Computed values

- YB6 (Pm-3m): r2SCAN elastic modulus c11 482 GPa, elastic modulus c12 28.6 GPa, elastic modulus c44 39.1 GPa
- LiEuO2 (Pnma): r2SCAN elastic modulus c44 40.6 GPa, elastic modulus c55 63.1 GPa, elastic modulus c66 38.5 GPa
- Ba2In2Sn (C2/m): r2SCAN elastic modulus c44 31.4 GPa, elastic modulus c55 20.9 GPa, elastic modulus c66 14.9 GPa, elastic modulus c15 -4.3 GPa, elastic modulus c25 0.5 GPa, elastic modulus c35 -6.0 GPa
- VCoRhGa (F-43m): r2SCAN elastic modulus c11 264 GPa, elastic modulus c12 187 GPa, elastic modulus c44 130 GPa
- LaPdZn2 (Cmcm): r2SCAN elastic modulus c11 128 GPa, elastic modulus c12 61.7 GPa, elastic modulus c13 87.6 GPa, elastic modulus c22 131 GPa, elastic modulus c23 41.1 GPa, elastic modulus c33 90.7 GPa
- Mg2B2O5 (P-1): r2SCAN elastic modulus c44 86.8 GPa, elastic modulus c55 54.9 GPa, elastic modulus c66 54.6 GPa, elastic modulus c14 -4.0 GPa, elastic modulus c15 12.0 GPa, elastic modulus c16 -6.7 GPa
- C14H8N2S2 (P21/c): r2SCAN+rVV10 elastic modulus c46 5.1 GPa
- HfPd4In3 (I4/mmm): r2SCAN elastic modulus c11 223 GPa, elastic modulus c12 79.9 GPa, elastic modulus c13 122 GPa, elastic modulus c33 176 GPa, elastic modulus c44 67.9 GPa, elastic modulus c66 22.6 GPa
- Zn2NiAsO6 (C2/c): r2SCAN+U elastic modulus c11 252 GPa, elastic modulus c12 118 GPa, elastic modulus c13 107 GPa, elastic modulus c22 333 GPa, elastic modulus c23 125 GPa, elastic modulus c33 310 GPa
- SrPdP6 (C2/m): r2SCAN elastic modulus c44 53.6 GPa, elastic modulus c55 20.2 GPa, elastic modulus c66 36.6 GPa, elastic modulus c15 12.7 GPa, elastic modulus c25 14.5 GPa, elastic modulus c35 13.5 GPa
- Ge3Se4 (C2/m): r2SCAN elastic modulus c46 6.8 GPa
- Hf2Co2Ir2ZnIn (P-4m2): r2SCAN elastic modulus c11 299 GPa, elastic modulus c12 94.9 GPa, elastic modulus c13 154 GPa, elastic modulus c33 244 GPa, elastic modulus c44 107 GPa, elastic modulus c66 44.2 GPa
- Zr4N5 (C2/m): r2SCAN elastic modulus c11 352 GPa, elastic modulus c12 111 GPa, elastic modulus c13 164 GPa, elastic modulus c22 438 GPa, elastic modulus c23 118 GPa, elastic modulus c33 380 GPa
- Remeika phase Sm3Rh4Sn13: r2SCAN elastic modulus c11 167 GPa, elastic modulus c12 56.5 GPa, elastic modulus c44 43.4 GPa
- Y2VIr3 (R-3m): r2SCAN elastic modulus c11 321 GPa, elastic modulus c12 108 GPa, elastic modulus c13 123 GPa, elastic modulus c33 327 GPa, elastic modulus c44 46.4 GPa, elastic modulus c14 3.7 GPa
- MgCoP4O12 (C2/c): r2SCAN+U elastic modulus c44 68.1 GPa, elastic modulus c55 43.7 GPa, elastic modulus c66 46.1 GPa, elastic modulus c15 3.7 GPa, elastic modulus c25 -5.4 GPa, elastic modulus c35 1.2 GPa
- Hf2O(AsO4)2 (C2/m): r2SCAN elastic modulus c44 22.6 GPa, elastic modulus c55 55.0 GPa, elastic modulus c66 31.9 GPa, elastic modulus c15 -18.1 GPa, elastic modulus c25 10.0 GPa, elastic modulus c35 -35.2 GPa
- ScZrFeNi (P4mm): r2SCAN elastic modulus c11 205 GPa, elastic modulus c12 73.5 GPa, elastic modulus c13 60.2 GPa, elastic modulus c33 183 GPa, elastic modulus c44 37.3 GPa, elastic modulus c66 45.0 GPa
- pharmacolite (CaHAsO4·2H2O): r2SCAN+rVV10 elastic modulus c11 97.1 GPa, elastic modulus c12 32.0 GPa, elastic modulus c13 21.3 GPa, elastic modulus c22 99.9 GPa, elastic modulus c23 48.0 GPa, elastic modulus c33 74.7 GPa
- Sc3Pt4Ge4 (Immm): r2SCAN elastic modulus c44 56.5 GPa, elastic modulus c55 52.5 GPa, elastic modulus c66 66.4 GPa
- K3SiSe3 (C2/m): r2SCAN+rVV10 elastic modulus c46 -1.9 GPa
- BaPd2Sn (P63/mmc): r2SCAN elastic modulus c11 124 GPa, elastic modulus c12 57.9 GPa, elastic modulus c13 28.2 GPa, elastic modulus c33 79.8 GPa, elastic modulus c44 13.4 GPa
- LaRhGa4Ge2 (P4/mmm): r2SCAN elastic modulus c11 127 GPa, elastic modulus c12 80.4 GPa, elastic modulus c13 74.0 GPa, elastic modulus c33 134 GPa, elastic modulus c44 42.0 GPa, elastic modulus c66 22.3 GPa
- In2AlSb3 (I-4m2): r2SCAN+rVV10 elastic modulus c11 88.7 GPa, elastic modulus c12 22.5 GPa, elastic modulus c13 38.3 GPa, elastic modulus c33 71.8 GPa, elastic modulus c44 32.6 GPa, elastic modulus c66 17.2 GPa
- MnCo3Si4 (R3): r2SCAN elastic modulus c11 413 GPa, elastic modulus c12 135 GPa, elastic modulus c13 135 GPa, elastic modulus c33 425 GPa, elastic modulus c44 140 GPa, elastic modulus c14 -10.6 GPa
- ZnMo2O4 (P-1): r2SCAN+U elastic modulus c45 -2.9 GPa, elastic modulus c46 -1.7 GPa, elastic modulus c56 -7.7 GPa
- La3SnTe2 (C2/c): r2SCAN+rVV10 elastic modulus c44 49.3 GPa, elastic modulus c55 48.2 GPa, elastic modulus c66 32.9 GPa, elastic modulus c15 -21.0 GPa, elastic modulus c25 21.8 GPa, elastic modulus c35 0.9 GPa
- YNiC2 (Amm2): r2SCAN elastic modulus c11 222 GPa, elastic modulus c12 68.6 GPa, elastic modulus c13 79.6 GPa, elastic modulus c22 400 GPa, elastic modulus c23 160 GPa, elastic modulus c33 339 GPa
- Sc2Pd2Ge (C2/c): r2SCAN elastic modulus c11 183 GPa, elastic modulus c12 104 GPa, elastic modulus c13 91.0 GPa, elastic modulus c22 150 GPa, elastic modulus c23 92.3 GPa, elastic modulus c33 194 GPa
- P2TeO7 (P-1): r2SCAN elastic modulus c44 29.8 GPa, elastic modulus c55 22.3 GPa, elastic modulus c66 44.0 GPa, elastic modulus c14 -7.8 GPa, elastic modulus c15 3.8 GPa, elastic modulus c16 -16.1 GPa
- YScMgZn (P4mm): r2SCAN elastic modulus c11 85.0 GPa, elastic modulus c12 41.4 GPa, elastic modulus c13 47.4 GPa, elastic modulus c33 68.8 GPa, elastic modulus c44 55.3 GPa, elastic modulus c66 43.5 GPa
- La2ZnMnO6 (P21/c): r2SCAN+U elastic modulus c46 -0.1 GPa